According to PBEsol, orthorhombic NbTiAsSe [Pmc21, #26] has a net spin moment of 0.00 μB/atom.